DFT results

compound & system & method & remark & result \\
\hline
clean Ir(111) & C atom (in CO; bonded to O, and to Ir of the surface; one of 2 alike) of reacted Cr(CO)6 (split into C4CrO4 (on Ir) and 2 × CO (on Ir)), coverage 0.98 per nm² & r2SCAN ΔSCF on r2SCAN+rVV10 geometries & not checked against measurements; other products may be lower & core-level C 1s binding-energy shift (relative to C bonded to O and Cr in gaseous Cr(CO)6, after adding the adsorbate-free surface's work function) -1.86 eV; initial-state part of the C 1s shift (relative to C bonded to O and Cr in gaseous Cr(CO)6, after adding the adsorbate-free surface's work function) 0.57 eV; final-state (screening) part of the C 1s shift (relative to C bonded to O and Cr in gaseous Cr(CO)6, after adding the adsorbate-free surface's work function) -2.43 eV \\
(100)-oriented orthorhombic HfO$_2$ on amorphous Al$_2$O$_3$ & Al atom (bonded to 5 O at 1.80 to 1.90 Å; 4.0 Å into the amorphous Al2O3 from the interface) in a stack & HSE06 & one small model of the interface & intrinsic-atomic-orbital (IAO) charge of Al (ground state) 1.32 e \\